Computed values

CH3CH2OH(ads) on O-precovered Ru(0001) with an O areal density of 9.8 × 10^14 cm⁻², slab cell with a surface area of 1.02 nm² by optB88-vdW//rev-vdW-DF2 (remark: the same calculation in rev-vdW-DF2 missed its lab check on clean surfaces) -> adsorption energy, with more negative values meaning stronger binding -1.25 eV, adsorption energy relative to that on the clean surface (positive = destabilized) -0.37 eV
Si3Ge (space group P-4m2) in which Bi replaces 1.04% of the Si atoms (3.8×10²⁰ cm⁻³), chemically ordered alloy, neutral supercell dopants, site coordinated by 2 Si + 2 Ge, host r2SCAN lattice constants, mm2 site symmetry, SOC neglected by LAK on r2SCAN geometries (remark: not checked against measurements; another form is close in energy, and other methods may prefer it) -> energy of the conduction valley at 0.33 of the way from Γ to Z relative to the band edge in the undoped host 0.156 eV, doping-induced change in the energy of the conduction valley at 0.33 of the way along Γ→Z relative to the CBM -0.019 eV
amorphous InGaZnO4 with 6.9 OH/nm², band of the bend of OH bonded to two Zn (one mode per cell) at the reacting site after the step O-H* + TiCl4 → O-TiCl3* + HCl, 1.2 nm² per periodic cell by r2SCAN+rVV10 (remark: not checked against measurements; one small patch, and a learned potential made the glass; the product may have lower forms) -> IR intensity per cell with the field normal to the surface 0.2 km/mol
bare β-Si3N4(0001), etch step CHF3(g) → CHF (on 1 N) + 2 F (each on 1 Si), with the surface's Si-N parted, and Si-N and Si-N formed (CHF3 breaking its C-F bond), 1.50 nm² cell by transition-state theory on RPBE//r2SCAN+rVV10 (remark: not checked against measurements; the surface is metastable, as it has a lower form) -> log₁₀[r(1 Torr, 600 °C)/s⁻¹] for reaction from the gas phase (r per free site) 0.7
amorphous In-Ga-Zn oxide (In:Ga:Zn = 1:1:4), O atom (bonded to 2 In, 1 Ga and 1 Zn; 3.10 Å from the defect) at an O vacancy (charge +2; the missing O was bonded to 2 In and 2 Zn; nearest metals Zn at 2.2 Å, Zn at 2.2 Å, Ga at 2.7 Å, In at 2.8 Å and In at 2.9 Å) by LAK on r2SCAN geometries (remark: such values missed their lab check; a learned potential made the glass) -> ¹⁷O quadrupolar coupling constant C_Q 2.05 MHz
ZnTe (F-43m), Bi on Zn's site, in its lowest form at each charge by r2SCAN (remark: not checked against measurements) -> (0/+) thermodynamic transition level above the valence band edge 1.27 eV, pressure coefficient of the energy separation from the VBM up to the (+1/0) level -27 meV/GPa, pressure derivative of the (+1/0) level depth below the conduction-band minimum 128 meV/GPa
TiN(100) with each replaced N exchanged for 2 O, 8.4 per nm², starting from the bare surface, recoil ejection of O from the surface, O bonded to 3 Ti atoms of the slab and 0.21 Å lower than the highest atom, initial velocity along the outward normal, 0.71 nm² supercell, T = 0 K by RPBE on r2SCAN geometries (remark: not checked against measurements) -> energy to remove a neutral O atom to infinity without relaxation 8.61 eV
perovskite polymorph of NaTaO3, (110) film, -2% biaxial epitaxial strain, Pnma by r2SCAN+rVV10 (remark: not checked against measurements) -> O character of the VBM 0.98, fractional contribution of tantalum to the conduction band edge 0.95, fractional contribution of oxygen to the conduction band edge 0.05
bare AlN(11-20), neutral B atom on Al's site, in-plane supercell area 1.07 nm² by r2SCAN+rVV10 (remark: this method missed its lab check) -> ΔE(5→1) for segregation between atomic layers (negative if favourable) -2.38 eV, layer-5-to-layer-2 segregation energy, counting atomic layers (negative means favourable) -0.30 eV, seg. energy (5th → 3rd atomic plane, negative if the 3rd is preferred) -0.02 eV, segregation energy from the fifth atomic layer to the fourth atomic layer (negative if favourable) -0.08 eV
monoclinic hafnium oxide, (La_Hf–W_Hf) defect complex, charge -2, spin 3/2, about C1 symmetry, nucleus: O with 3 Hf at 2.03 to 2.13 Å, 2.86 Å from the atom with the most spin by DD-PBE0 on HSE06 geometries -> isotropic ¹⁷O hyperfine constant A_iso -7.50 MHz, anisotropic part b of the ¹⁷O hyperfine interaction (A∥ = a_iso + 2b) -1.35 MHz, C_Q(¹⁷O) 2.39 MHz, site spin magnetisation (Voronoi-cell integration) 0.039 electrons
ferroelectric lithium tantalate (R3c, #161), Rh_Li center by HSE06 -> shortest Rh–O bond length, q = +5 1.88 Å, Δr(Rh) from the lattice site, q = +5 0.28 Å, shortest Rh–O bond length, q = +4 1.86 Å, Δr(Rh) from the lattice site, q = +4 0.28 Å, shortest Rh–O bond length, q = +3 1.94 Å, Δr(Rh) from the lattice site, q = +3 0.28 Å
hydroxylated hexagonal La2O3(0001), with 10.0 OH per nm², surface O atom (bonded to O and 3 La; 2.7 Å below the adsorbate-free surface's top heavy atom) beside reacted XeF2 (split into Xe (with no bond to the surface) and 2 × F (on La)), coverage 0.83 per nm² by HSE06 ΔSCF on r2SCAN+rVV10 geometries (remark: its lab check passed, but had no case like this; one of several forms of this termination; the surface is metastable, as it has a lower form; the substrate's O line converged slowly; other products may be lower; a little less sure, as it converged slowly) -> O 1s core-level shift with respect to the substrate line 3.03 eV
TiO2 termination of the clean tetragonal SrTiO3(001) surface, etch step *OH + *OH → *O + H2O(g) (H2O forming from OH and a neighbouring OH; once the site has reacted with 2 HF), 1.21 nm² slab cell by HSE06-D3(BJ)//r2SCAN+rVV10 (remark: not checked against measurements; a higher saddle may lie on the way; the initial surface may have a lower form) -> overall barrier including desorption (largest rise from any state to a later one) 1.38 eV
ZrSiO4 (I41/amd), Pb on Zr's site by HSE06 -> shortest Pb–O bond length, q = 0 2.16 Å, Δr(Pb) from the lattice site, q = 0 0.00 Å, shortest Pb–O bond length, q = -1 2.25 Å, Δr(Pb) from the lattice site, q = -1 0.00 Å, shortest Pb–O bond length, q = -2 2.34 Å, Δr(Pb) from the lattice site, q = -2 0.00 Å
Zn4 on S-deficient monolayer MoS2 (freestanding, one S vacancy per 16 top S sites), best structure from the search, no reaction with the substrate by PBEsol (remark: the same calculation in r2SCAN+rVV10 missed its lab check) -> energy per atom above the bulk-metal reference 0.75 eV, mean adsorption energy per atom relative to free atoms (positive = exothermic) 0.84 eV
diamond cubic silicon (Fd-3m, #227), I_Si center, q = +2, S = 1/2, n_def = 1 × 10²⁰ cm⁻³, no scattering by free electrons or holes by r2SCAN + T-matrix and Boltzmann transport (remark: this method missed its lab check on dopants that give free carriers; leaves out scattering by the defect's spin or reorientation) -> average phonon-defect relaxation rate 1/τ at 1 THz, force-constant change only 0.48 ns⁻¹, average phonon-defect relaxation rate 1/τ at 1.5 THz, force-constant change only 2.8 ns⁻¹, average phonon-defect relaxation rate 1/τ at 2 THz, force-constant change only 12 ns⁻¹, average phonon-defect relaxation rate 1/τ at 3 THz, force-constant change only 240 ns⁻¹, average phonon-defect relaxation rate 1/τ at 4 THz, force-constant change only 160 ns⁻¹, average phonon-defect relaxation rate 1/τ at 6 THz, force-constant change only 120 ns⁻¹